First-principles data

[DFT (LDA)] GeSn2Zn3O6 (space group #99), at 2 GPa: mh* (harmonic average over directions) = 0.941 mₑ
[SG4] ZrTe3 (space group P4/nmm): E_form = -0.45 eV per atom
[DFT-PBEsol] ordered Ta0.625Nb0.375N (space group #38): mean atomic volume = 10.4 Å³ per atom
[r2SCAN+rVV10] GaB2N3 (space group #187), on the lattice of AlB2N3: average nearest-neighbor distance = 1.622 angstrom, average of the 3 shortest interatomic distances from the Ga site = 1.732 angstrom